First-principles data

With HSE06 ΔSCF on r²SCAN+rVV10 geometries, we obtain for a C atom (in C2H5Al; bonded to 3 H and C) of the adsorbed product of the step O-H* + O-AlEt2* → (O)2AlEt* + C2H6 (earlier: AlEt3 monomer binds at O-H and loses Et as C2H6) on hydroxyl-covered hexagonal La<sub>2</sub>O<sub>3</sub>(0001) bearing 10.0 OH groups per square nanometer (coverage 0.83 per nm²) (remark: not checked against measurements; one of several forms of this termination; the surface is metastable, as it has a lower form; the product may have lower forms; a little less sure, as it converged slowly) a core-level C 1s binding-energy shift (relative to C bonded to 3 H and C in gaseous AlEt3) of -1.70 eV.
With dielectric-dependent r²SCAN hybrid on r²SCAN geometries, we obtain for Si substituting for As at an undissociated screw dislocation in gallium(III) arsenide (F-43m) (Burgers vector 1/2⟨110⟩, line along ⟨110⟩, core structure: glide set, reconstructed with a double period, one defect per 16.0 Å of line) (remark: the same calculation in r2SCAN missed its lab check in Si) a binding energy to the dislocation (positive if they attract, charge -1) of 0.53 eV.